First-principles data

Compound, Symmetry, Case, Method, Remark, Highest-frequency Γ mode without LO–TO splitting [cm-1]
TaNbWMo, I4/mmm, "-1.5% biaxial strain in the (001) plane, other dimensions held", MACE-MPA-0 (machine-learned potential), without LO-TO splitting, 243
monoclinic intermetallic Ca2Mg3Pd2, "C2/m, monoclinic", under biaxial strain of -1% in the (001) plane, PET-OMat-S (machine-learned potential), without LO-TO splitting, 262